DFT results

Task: estimate the r2SCAN meta-GGA result for Li₂NiPdH₆ (lithium nickel palladium hydride) (Fm-3m, cubic).
Answer: interband ε2 (3 eV) 2.9 and interband ε2 (5 eV) 1.5

Q: What does r2SCAN meta-GGA give for La₂ZnGe₆ (lanthanum zinc germanide) (Cmce, orthorhombic)?
A: The electrons per atom (filled shells, Ge 4s) is 1.4, the band centre from the Fermi level (filled shells, Ge 4s) is -8.72 eV, the electrons per atom (filled shells, Ge 4p) is 2.7 and the band centre from the Fermi level (filled shells, Ge 4p) is -3.23 eV.

Task: estimate the r2SCAN meta-GGA result for the La-Mg-Ru compound La₅Mg₂Ru₃ (I2₁3, cubic).
Answer: energy of formation -0.3 eV per atom

Q: What does r2SCAN+U+rVV10 give for RbKMnI₄ (rubidium potassium manganese iodide) (P2₁/m, monoclinic)?
A: The field gradient Vzz (Rb) is -1.32 ×10²¹ V/m², the field gradient's asymmetry (Rb) is 0.19, the quadrupole coupling size (Rb) is 4.28 MHz, the highest NQR line (Rb) is 2.15 MHz, the field gradient Vzz (K) is 0.71 ×10²¹ V/m² and the field gradient's asymmetry (K) is 0.80.